First-principles data

elementary step CH2CCH2* + * → CH2CCH* + H* on Pt(111); optB88-vdW//rev-vdW-DF2 (remark: not checked against measurements); ΔE of reaction with adsorbates at infinite separation: 0.12 eV
(101)-oriented alpha-cristobalite SiO2 with a silanol number of 4.9 OH/nm2 (all single silanols), reaction O-GeI3* + H → O-GeI2* + HI (ligand's removal by a hydrogen atom; following O-H* + GeI4 → O-GeI3* + HI; the grafted Ge is bonded to one O of the surface), simulation box cross-sectional area: 1.63 nm2; HSE06-D3(BJ)//r²SCAN+rVV10 (remark: not checked against measurements); reaction energy from separated reactants to separated products: -0.51 eV; ΔE (separated reactants → adsorbed products, before desorption): -0.94 eV; energy required to desorb the gaseous product: 0.44 eV
H-terminated Ge(111) with one H per top-layer Ge atom, etch step (*Ge)GeCl3 + Cl(g) → *Ge• + GeCl4(g) (Cl• breaking the last Ge-Ge back bond), periodic surface cell, 1.25 nm² in area; RPBE//r²SCAN+rVV10 (remark: not checked against measurements; its electronic state is in doubt; without the halogen atom's spin-orbit coupling); reaction energy from the separated reactants to the separated products: -1.88 eV; reaction energy before product desorption, relative to the separated reactants: -1.70 eV
the reaction SiH4* + Br* → SiH3* + HBr* on Si-terminated hexagonal MoSi2(10-11); optB88-vdW//rev-vdW-DF2 (remark: not checked against measurements; the surface itself rearranges); ΔE of reaction with adsorbates at infinite separation: 0.74 eV